Simulation summary

| formula | symmetry | case | functional | remark | result |
|---|---|---|---|---|---|
| w-Al0.67Sc0.33N(0001) capacitor (Mo(110) electrodes, shorted, V = 0) | - | 8 cation planes thick, ordered alloy with zigzag chains of the rarer cation, bcc Mo strained to fit the film, abrupt single-domain model, with 1 N removed and 1 O added for each outermost cation at its top interface | PBEsol with a finer k-mesh on r²SCAN+rVV10 geometries | not checked against measurements | energy difference between the polarities (polarized up minus down) -0.91 J/m² |
| alpha-cristobalite SiO2 (101) surface carrying 4.9 × 10¹⁴ single silanols/cm² | - | band of the antisymmetric Hf-Cl stretch of Cl bonded to Hf (mixed with the torsion of OH bonded to Si; one mode per cell) at the reacting site before the step O-HfCl3* + H → O-HfCl2* + HCl (earlier: HfCl4 binds at O-H and loses Cl as HCl), 1.6 nm² per periodic cell | r²SCAN+rVV10 | such values missed their lab check in r2SCAN+rVV10; less sure, as it couples to atoms that were held | harmonic wavenumber 366 cm-1; harmonic wavenumber with D in place of H 356 cm-1 |
| H-terminated Si(111) (apart from the reaction site) | - | band of the symmetric Si-Cl stretch of Cl bonded to Si (mixed with the Si-Si stretch of SiH bonded to two Cl and Si; one mode per cell) at the reacting site after the step SiHCl3(g) → SiHCl2* + Cl* (at two neighbouring top atoms (bare Si and bare Si)), 1.2 nm² per periodic cell | PBEsol | not checked against measurements; the product may have lower forms; rough, from few k-points | infrared intensity (per cell, summed over both in-plane directions) 19 km/mol |
| hexagonal La2O3 | P-3m1 | Co on La's site, net spin 6 μB at charge +2 and 5 μB at charge +1 | HISS + one-dimensional multiphonon theory with HSE06 coupling | the same atoms are lower as another defect; the spin is unsure; a lower electronic state was found; the host also self-traps holes; such values missed their lab check badly, and real capture can be far faster | direct multiphonon capture cross-section at 300 K (hole capture at charge +1) 1.1e-16 cm² |
| Pd_6 on β-Si3N4(10-10) (4.5 NH2 nm⁻² and 4.5 NH nm⁻²) | - | unreacted on the surface | rev-vdW-DF2 | the same calculation in r2SCAN+rVV10 missed its lab check; an atom lies within the surface; a lower flat form between the capping groups may have been missed; the flat form isn't level | energy of the heaped or upright form less the flat-lying form -0.63 eV |
| amorphous In-Ga oxide (In:Ga = 1:2) | - | O atom (bonded to 1 In and 2 Ga; 3.69 Å from the defect) at interstitial H (charge -1; as a hydroxyl; nearest metals Ga at 2.4 Å, Ga at 2.5 Å, Ga at 2.7 Å, Ga at 2.8 Å and In at 3.2 Å) | r2SCAN | such values missed their lab check; a learned potential made the glass; it may ionize in a larger cell; metals trap two of the electrons, and in HSE06 such forms are almost never as stable as charge +1 | quadrupole coupling C_Q of ¹⁷O 5.76 MHz; field-gradient asymmetry η 0.40 |
| Ge-for-Ga substitution at a Ga dangling bond with three N back-bonds near the interface of SiO2 on polar Al0.25Ga0.75N surfaces | - | 0.5 Å into Al0.25Ga0.75N from its metal-face (0001) plane, which forms interface 1 with SiO2 | HSE06 | one site in one model; this method missed its lab check | isotropic Ga-69 hyperfine coupling of the atom with the most spin (charge state -1) 4174.6 MHz |
| amorphous oxide with a metal composition of In:Ga:Zn = 3:1:2 | - | O atom (bonded to 1 In and 3 Zn; 3.10 Å from the defect) at an O vacancy holding two H (charge 0; as two H on metals; the missing O was bonded to 1 In and 2 Zn; nearest metals Zn at 2.0 Å, In at 2.0 Å, Zn at 2.3 Å, In at 3.2 Å and Ga at 3.5 Å) | LAK on r²SCAN geometries | such values missed their lab check; a learned potential made the glass | quadrupole coupling C_Q of ¹⁷O 2.27 MHz |
| rock-salt MgO with 2 Zr and 4 Li on Mg sites in a 16-formula-unit supercell | - | lowest-energy configuration located, stress-free, space-group symmetry C2/m, a_pc ≤ b_pc ≤ c_pc, clamped single domain at 0 K | LDA | the same calculation in r2SCAN+rVV10 missed its lab check; r2SCAN+rVV10 misses the rise in permittivity seen in real (Be,Mg)O films | lowest principal static permittivity 12.9; middle principal static permittivity 13.0; highest principal static permittivity 14.0 |
| V_O defect in the interface region of SiO2 on Si(001) | - | 5.9 Å into the amorphous SiO2 from interface 1, total charge 0, reaction: Si-Si + HCl → Si-Cl + H-Si | r2SCAN | one path at one site in one model; may include a change elsewhere in the stack; only H's modes are counted; not checked against measurements | zero-point correction to the forward barrier (with hydrogen) -0.057 eV; zero-point correction to the forward barrier (with deuterium) -0.040 eV; zero-point correction to the reverse barrier (with hydrogen) -0.099 eV; zero-point correction to the reverse barrier (with deuterium) -0.070 eV; zero-point correction to the reaction energy (with hydrogen) 0.042 eV; zero-point correction to the reaction energy (with deuterium) 0.030 eV |
| gas-phase formation of RhBrCl2 and BBr2Cl from RhCl3 and BBr3 via ligand exchange | - | - | transition-state theory with Eckart tunneling on CCSD(T)//ωB97X-D3(BJ) | not checked against measurements; in ωB97M-V at 300 °C it's limited by collisions, so only an upper bound; a ground state's spin is unsure; a lower saddle may exist; overstated, as the saddle lies below the reactants; its basis overbinds saddles with such heavy atoms, so the barrier is probably too low | log10 of the rate constant in cm³ molecule⁻¹ s⁻¹ (100 °C, high-pressure limit) -9.7; log10 of the rate constant in cm³ molecule⁻¹ s⁻¹ (200 °C, high-pressure limit) -9.6; log10 of the rate constant in cm³ molecule⁻¹ s⁻¹ (300 °C, high-pressure limit) -9.6; log10 of the rate constant in cm³ molecule⁻¹ s⁻¹ (400 °C, high-pressure limit) -9.6 |
| hydroxylated β-Ga2O3(010), with 5.8 terminal OH and 5.8 bridging OH per nm² | - | reaction O-H* + GaMe2Cl → O-GaMeCl* + CH4 (first ligand exchange), 1.37 nm² cell | transition-state theory on RPBE//r²SCAN+rVV10 | r2SCAN+rVV10 missed its lab check on barriers; a lower path may exist | log10 of the rate constant of crossing the barrier in s⁻¹ (from the adsorbed state, 400 °C) 2.5 |